monoclinic BiTe$_2$ (C2/m) | r²SCAN | average Bi-site bond length (5 nearest neighbors) 3.123 Å